Computed values

| Compound | System | Functional | Remark | Segregation energy from a substitutional site in bulk CoSi (negative if bound) (most stable site) [eV] |
|---|---|---|---|---|
| Sb substituting for Si at the coincidence interface of B20 CoSi(001) with N-terminated TiN(111) | one solute atom per 1.15 nm², matched at 6:15 surface cells, rotated by 0°, TiN strained by 1.5% and -2.4% | GGA-PBEsol | not checked against measurements; an idealized interface, with no sites tried inside the TiN; the interface was relaxed in a higher electronic state | -1.42 |